Calculated properties

## K(H2SO4)(HSO4) in P21/c
DFT-r2SCAN results
density-of-states mass of conduction electrons: 0.57 m_e
300 K effective density of conduction-band states N_C: 1.1e+19 cm⁻³
CB1–CB2 separation: 0.96 eV
hole effective mass m_h*: 23 m_e
hole density-of-states effective mass: 17 m_e
valence-band effective DOS at 300 K: 1.7e+21 cm⁻³

## Li2ScHP2O8 in P2_1
DFT-r2SCAN results
conduction-band effective mass: 14.00 m_e

## La8As3Te4S in R-3m
r2SCAN+rVV10 results
modulus of rigidity (G): 36.7 GPa
tensile modulus: 93.1 GPa
transverse contraction ratio: 0.27
density: 6.29 g/cm³
bulk modulus of elasticity: 66.5 GPa
A^U: 1.8

## Cd(VO)2(PO4)2 in Fdd2
r2SCAN+U results
spin splitting between the valence band edges: 1.36 eV
CBM offset between the two spin channels: 0.86 eV

## CuRb3O2 in P2_1/c
r2SCAN + spin-orbit coupling results
spin-splitting energy ΔE (VB): 0.00 meV
valence-band spin-splitting constant: 0.00 eV Å
spin-splitting energy ΔE (CB): 0.00 meV
CB spin-splitting coefficient α: 0.00 eV Å

## TlGaAl2Cl8 in P-3m1
DFT-HSE06 results
calculated minimum direct band gap: 5.39 eV
calculated E_gap with SO coupling: 5.14 eV
calculated minimum vertical band gap in the presence of SOC: 5.26 eV

## AgZn3C4O12 in C2
r2SCAN shifted to the HSE06 gap results
RI (long-wavelength limit): 2.18
optical permittivity ε_opt: 4.77
589 nm refractive index: 1.52
Δn(λ → ∞): 0.582
birefringence (λ = 589 nm): 0.229
direct absorption onset at α = 1 μm⁻¹: 1.29 eV

## In6Ir4Ba in I-42m
DFT-r2SCAN results
total DOS at the Fermi energy calculated with SOC: 0.72 per eV per atom

## BiAgPd3 in P2_1/m
DFT-r2SCAN results
real part of the dielectric function at 633 nm: -7.2
imaginary part of the dielectric function at 633 nm: 19

## FeNb6As2 in P-62m
DFT-r2SCAN results
average Nb Bader charge: 0.71 e
average Fe Bader charge: -1.29 e
average As Bader charge: -1.48 e

## Y3PSe2 in Immm
DFT-r2SCAN results
volume per atom: 23.6 A^3/atom

## Y4Se7 in P-42m
DFT-r2SCAN results
first-neighbor distance r(Se–Se): 2.84 angstrom
shortest Y–Se distance: 2.94 angstrom

## SnBi4S7 in P2_1/m
r2SCAN shifted to the HSE06 gap + spin-orbit coupling results
RI (long-wavelength limit): 3.64
optical permittivity ε_opt: 13.3
589 nm refractive index: 4.63
Δn(λ → ∞): 0.474
birefringence (λ = 589 nm): 1.031
direct absorption onset at α = 1 μm⁻¹: 1.09 eV

## Zn3Pd4Ni in P4/mmm
DFT-r2SCAN results
CIELAB lightness L*: 81
CIELAB a*: -1
color parameter b*: 2
C*_ab: 2

## PdMgSc in I4mm
DFT-r2SCAN results
product of resistivity and electron mean free path along the least favourable axis: 51.1 ×10⁻¹⁶ Ω m²

## Bi2RuSc6 in P-62m
DFT-r2SCAN results
unscreened free-carrier plasma energy ħω_p: 1.69 eV
unscreened plasma energy (minimum over polarisation directions): 1.51 eV
lowest volume plasmon energy E_p: 14.10 eV
solar absorptance α_s (opaque): 51 %
luminous transmittance of a 10 nm thick film: 36 %
hyperbolic bandwidth: 0.00 eV

## TcNpBaO6 in P312
r2SCAN+U results
ΔH_f: -2.69 eV per atom

## Cu3HoBa2O7 in Pmmm
DFT-r2SCAN results
Ba 5d PDOS at E_F (states/eV/Ba atom): 0.015
Ho 5d PDOS at E_F (states/eV/Ho atom): 0.009
Cu 3d PDOS at E_F (states/eV/Cu atom): 0.32
O 2p PDOS at E_F (states/eV/O atom): 0.19

## SnPd9Ti2 in P4/mmm, 119Sn Mössbauer spectrum
DFT-r2SCAN results
Sn isomer shift relative to CaSnO3 or SnO2: 1.70 mm/s
quadrupole splitting ΔE_Q of Sn: -0.11 mm/s
principal component of the electric field gradient at the tin site: 1.36 ×10²¹ V/m²
Sn-site field-gradient asymmetry parameter: 0.00

## C10H5FN2 in P-1
r2SCAN+rVV10 results
shortest C–H distance: 1.08 angstrom
shortest C–N distance: 1.16 angstrom
shortest C–F distance: 1.34 angstrom
first-neighbor distance r(C–C): 1.37 angstrom

## FeZr6S2 in Pnnm
DFT-r2SCAN results
average volume of zirconium atoms by Bader partitioning: 18.0 Å^3
average volume of iron atoms by Bader partitioning: 22.1 Å^3
average volume of sulfur atoms by Bader partitioning: 21.0 Å^3

## VTiCa2O6 in C2/m
r2SCAN+U results
Pugh's ductility index (B/G): 2.04
longitudinal sound velocity v_L: 8.72 km s⁻¹
shear-wave speed c_s: 4.75 km s⁻¹
v_m: 5.29 km s⁻¹
Debye characteristic temperature: 708 K
minimal lattice thermal conductivity (k_min): 2.0 W/m·K

## CaLaZn4 in Imm2
DFT-r2SCAN results
free-carrier plasma frequency: 3.55 eV
RMS Fermi velocity: 3.61 ×10⁵ m/s
λ × ρ_0: 17.0 ×10⁻¹⁶ Ω m²
minimum unscreened plasma frequency: 3.25 eV
maximum Drude plasma frequency: 3.92 eV
product of resistivity and electron mean free path along the most favourable axis: 15.3 ×10⁻¹⁶ Ω m²

## V2Te2O7F2 in P-1
r2SCAN+U+rVV10 results
44 component of the elastic stiffness tensor in Voigt notation: 37.0 GPa
55 component of the elastic stiffness tensor in Voigt notation: 56.2 GPa
66 component of the elastic stiffness tensor in Voigt notation: 29.9 GPa
14 component of the elastic stiffness tensor in Voigt notation: 4.3 GPa
15 component of the elastic stiffness tensor in Voigt notation: -9.1 GPa
16 component of the elastic stiffness tensor in Voigt notation: 1.5 GPa